First-principles data

We ran MS2 on NbVS4 (P-6m2) and found that its net magnetic moment is 0.18 μB/atom. When SnSi2O6 (C2) (+1.5% (001) biaxial strain, out-of-plane dimension fixed) is calculated with HSE06@PBE, the calculated smallest direct gap is 5.420 eV. We ran SevenNet-0+D3(BJ) (machine-learned potential) on trigonal magnesium antimonide (under biaxial strain of -1% in the (10-10) plane) and found that its energy relative to the unstrained cell is 0.909 meV/atom and its mean in-plane stress, positive in tension is -0.575 GPa. We ran GGA-PBE on LaAlO3 (LAO) (P3m1) and found that its formation energy is -2.71 eV/atom. Experimentally, LaAlO3 (perovskite, R-3c) has a formation enthalpy of -1801.6 kJ/mol (298 K). When TiTaSi2 (R-3m) is calculated with PET-MAD-S 1.6 (machine-learned potential) (remark: without LO-TO splitting), the highest zone-center phonon frequency is 401 cm-1. When HfN (P63/mmc) is calculated with GGA-PBE, the density of states within about 0.2 eV of the Fermi level is 0.355 states/eV per atom and the mean Fermi velocity is 4.954 10⁵ m/s. When ordered Sn0.2Si0.3Ge0.5 (C2) (uniaxial strain ε = -1% along [100]) is calculated with GFN1-xTB (tight binding), the volume is 24.6 Å³/atom. We ran GGA-PBEsol on Ba2TiRuO6 (P4/mmm) and found that its net magnetic moment is 0.07 μB/atom. We ran r²SCAN on Ag5NBr2 (R-3m) and found that its density of states within about 0.2 eV of the Fermi level is 0.181 states/eV per atom. When Li2SnMoO6 (R-3) (-4.5% biaxial strain in the (0001) plane, other dimensions held) is calculated with DFT-LDA, the lowest optical phonon at the zone centre (negative if imaginary) is 176.8 cm⁻¹. We ran GGA-PBE on beta-MgPd3 (Pm-3m) (remark: doubtful; without LO-TO splitting) and found that its highest zone-center phonon frequency is 200 cm-1. We ran TPSS on ZnSiN2 (P3m1) and found that its calculated smallest direct gap is 0.754 eV. We ran GW (G₀W₀@PBE) on Al2Te3 (aluminum telluride) (R3) and found that its calculated smallest direct gap is 1.706 eV. In experiments on Al2Te3 (hexagonal, P63mc), the band gap is 2.3 eV. When Tl4PbTe3 (I4/mcm) (under biaxial strain of +1.5% in the (001) plane) is calculated with r²SCAN, the energy relative to the unstrained cell is 2.463 meV/atom and the mean in-plane stress, positive in tension is 0.781 GPa. When Zr4Cr4Si5P2 (I4/mmm) is calculated with GGA-PBE, the largest spin moment on one atom is 0.000 μB. We ran PET-OMat-S (machine-learned potential) on MnZnPI (Cm) (under biaxial strain of +0.75% in the (010) plane) and found that its volume is 27.3 Å³/atom.